Simulation summary

We ran GGA-PBE on a sheet of NbTaPdSe6 (on the lattice of PdTaNbS6) and found that its density of electronic states g(E) within roughly 0.2 eV on either side of the Fermi level is 0.193 states/eV per atom.
We ran SevenNet-l3i5 (machine-learned potential) on MoMnN2 in #187 (+2% biaxial strain in the (11-20) plane) and found that its average volume per atom is 9.7 Å^3/atom.
When CuAuO in #67 is calculated with GGA-PBE (remark: doubtful), the formation enthalpy is -0.13 eV per atom.
When BiTiO3 in P4mm is calculated with GGA-PBEsol, the average volume per atom is 12.5 Å^3/atom.